DFT results

[rev-vdW-DF2] unpassivated Si(100) reconstructed into asymmetric dimers with p(2×2) periodicity, band of the skeletal bend at N bonded to two C and Si (mixed with the motion of the slab's own bonds; the higher in wavenumber of 2 such; one mode per cell) at the reacting site after the step Hf(NEtMe)4 → Hf(NEtMe)3* + NEtMe*, cell area 1.2 nm² (remark: the product may have lower forms; less sure, as it couples to atoms that were held): vibrational frequency in the harmonic approximation = 427 1/cm
[r²SCAN+rVV10] SiO2(101) (α-cristobalite, 4.9 single silanols/nm²), loss peak (mostly the O-H stretch of OH bonded to Hf; the lower in wavenumber of 2 such) in the infrared difference spectrum (after less before, reacting groups only, field normal to the surface, 20 cm-1 line width) of the step Hf-O-H* + SiCl4 → Hf-O-SiCl3* + HCl (earlier: HfCl4 binds at O-H and loses Cl as HCl, then H2O replaces the grafted group's Cl with OH, releasing HCl (three times)), cell area 1.6 nm² (remark: such values missed their lab check in r2SCAN+rVV10; the product may have lower forms): vibrational frequency in the harmonic approximation = 3801 1/cm